formula & symmetry & theory & average volume per atom [Å³ per atom] \\
\hline
rhombohedral Co$_{11}$W$_2$Ta$_2$Sc$_4$ & R$\bar{3}$m, #166 & DFT (r2SCAN) & 14 \\